Calculated properties

According to a mean-field microkinetic model on optB88-vdW//rev-vdW-DF2 (worse than guessing on published processes), a thermal ALD process for Mo2N with a Mo(CO)6 dose, then a N2H4 dose, on Mo/N-terminated β-Mo2N(001) (doses: 10 Pa for 2 s then 100 Pa for 10 s, with 5 s purges) (remark: this model missed its lab check; the model lacks some of a nitride's states, so a lack of growth may be false; growth from the precursor alone may be false; the model has no sink for the precursor's carbon, so any that stays limits growth; saturation is unsure, as dense layers rebuild the surface; unlimited, CVD-like growth from an endless supply of gas, off the film's composition, with solid C favoured; the amount may depend on the film's assumed reach; the precursor alone deposits more if its residues can form a compound; not yet steady) has a net areal density of Mo atoms added per cycle at 400 °C of 16000 atoms/nm² and a net areal density of N atoms added per cycle at 400 °C of 16000 atoms/nm².

At the level of a mean-field microkinetic model on r2SCAN+rVV10//rev-vdW-DF2 (worse than guessing on published processes), the Mo(CO)6/N2H4 thermal ALD process for Mo on Mo(111) (doses: 10 Pa for 2 s then 100 Pa for 10 s, with 5 s purges) (remark: this model missed its lab check; the model has no sink for the precursor's carbon, so any that stays limits growth; saturation is unsure, as dense layers rebuild the surface; no growth of Mo, with solid MoN favoured; that may be false, as this functional puts deposition too far uphill; the precursor alone deposits more if its residues can form a compound) shows a net areal density of Mo atoms added per cycle at 100 °C of 0.094 atoms/nm².

According to a mean-field microkinetic model on optB88-vdW//rev-vdW-DF2 (worse than guessing on published processes), a thermal MoOCl4–Si2H6 ALD cycle for MoSi2 on the Mo/Si-terminated (110) face of tetragonal MoSi2 (doses: 10 Pa for 2 s then 100 Pa for 10 s, with 5 s purges) (remark: this model missed its lab check; some by-products' volatility is assumed; no growth of MoSi2, with solid SiO2 favoured; that may be false, as this functional puts deposition too far uphill) has a net areal density of Mo atoms added per cycle at 400 °C of 0.00 atoms/nm² and a net areal density of Si atoms added per cycle at 400 °C of 0.00 atoms/nm².